Calculated properties

gaseous AsHF2, name: difluoroarsine | binary-encounter-Bethe (BEB) theory on Hartree-Fock orbitals with an ωB97M-V threshold (remark: not checked against measurements) | total electron-impact ionization cross section Q_ion(12 eV) 0.0769 Å² | total electron-impact ionization cross section Q_ion(15 eV) 0.400 Å² | total electron-impact ionization cross section Q_ion(20 eV) 1.13 Å² | total electron-impact ionization cross section Q_ion(30 eV) 2.81 Å² | total electron-impact ionization cross section Q_ion(50 eV) 4.47 Å² | total electron-impact ionization cross section Q_ion(70 eV) 5.07 Å²
B2 MgRh, r2SCAN-relaxed structure | HSE06 + Boltzmann transport with a constant mean free path (remark: the same calculation in r2SCAN missed its lab check) | ordinary low-field Hall coefficient R_H at 295 K (negative for electrons) 0.961 ×10⁻¹⁰ m³/C
Ru(0001), with a quarter layer of O in hcp hollows (2×2), C atom (bonded to 2 H, C and Ru) of intact adsorbed RuCpEt(CO)2, coverage 0.99 per nm² | PBEsol ΔSCF on r²SCAN+rVV10 geometries (remark: not checked against measurements; at best metastable, as a reacted form is lower) | core-level C 1s binding-energy shift (relative to C bonded to 2 H, C and Ru in gaseous RuCpEt(CO)2, after adding the adsorbate-free surface's work function) -0.67 eV
adsorbed CHCHCHC on Ni–Si-terminated NiSi(010) (lattice constants ordered b < a < c) | rev-vdW-DF2 (remark: the surface itself rearranges) | shortest C-Si distance (adsorbate C, surface Si) 1.85 Å | shortest C-Ni distance (adsorbate C, surface Ni) 2.02 Å | max. C-C bond length (adsorbate) 1.45 Å | max. C-H bond length (adsorbate) 1.10 Å
free-standing (101) slab of tetragonal (P42/nmc) ZrO₂ with 5 cation layers, orientation given for a 3.6 × 3.6 × 5.2 Å bulk cell, each surface with 2 NH in place of 2 O per 45 Å² | r²SCAN+rVV10 (remark: not checked against measurements) | ⟨d_M–NH⟩ for surface μ_3-NH 2.33 Å | mean Bader charge q_B of surface NH species shared by 3 metal centres -1.24 e | mean bond distance from surface O to its 3 nearest-neighbor cations 2.21 Å | Bader partial charge averaged over surface oxygen atoms bridging 3 cations -1.35 e | mean bond distance from surface O to its 4 nearest-neighbor cations 2.22 Å | Bader partial charge averaged over surface oxygen atoms bridging 4 cations -1.34 e
clean C54-TiSi₂(001) surface, reaction Ru(tmm)(CO)3 → Ru(CO)3* + tmm* (Ru(tmm)(CO)3 = tricarbonyl(trimethylenemethane)ruthenium), 1.57 nm² supercell, gas pressure 10 Pa | transition-state theory on r²SCAN+rVV10 (remark: this method missed its lab check on sticking probabilities; from a constrained structure, not a true saddle; the slab has a lower form; with estimated vibrations) | log10 of the net rate per site in s⁻¹ at 150 °C, for this reaction in the absence of competing ones 4.2 | log10 of the net rate per site in s⁻¹ at 250 °C, for this reaction in the absence of competing ones 4.2 | log10 of the net rate per site in s⁻¹ at 350 °C, for this reaction in the absence of competing ones 4.1 | log10 of the net rate per site in s⁻¹ at 450 °C, for this reaction in the absence of competing ones 4.1
amorphous InGaZnO₄ cooled from the melt at 270 K/ps, O atom (bonded to 2 In, 1 Ga and 1 Zn; 3.35 Å from the defect) at an O vacancy (charge +2; the missing O was bonded to 1 In, 1 Ga and 1 Zn; nearest metals Zn at 2.0 Å, In at 2.3 Å, Ga at 2.5 Å, Zn at 3.1 Å and In at 3.3 Å) | LAK on r²SCAN geometries (remark: such values missed their lab check; a learned potential made the glass; the sign means little, as η is near 1) | NQCC C_Q for ¹⁷O 0.86 MHz
isolated system of one neutral neon atom and one neutral ruthenium atom, lowest-energy state found, zero impact parameter, as a function of c.m. collision energy | scalar-relativistic ωB97M-V (remark: not checked against measurements) | distance of closest approach at 1 eV 2.048 Å | distance of closest approach at 3 eV 1.740 Å | distance of closest approach at 10 eV 1.446 Å | distance of closest approach at 30 eV 1.191 Å | distance of closest approach at 100 eV 0.914 Å | distance of closest approach at 300 eV 0.682 Å